Computed values

With DFT-HSE06, we obtain for N on O's site next to a vacancy of O in monoclinic HfO2 (P21/c) (on the O site with 4 Hf neighbours at a mean 2.20 Å and the O site with 4 Hf neighbours at a mean 2.20 Å, net spin 1 μB at charge 0 and 0 μB at charge -1, in a metastable form at charge 0) (remark: the host also self-traps holes; such values missed their lab check) an emission FWHM at 0 K for hole capture in charge state -1 of 0.48 eV.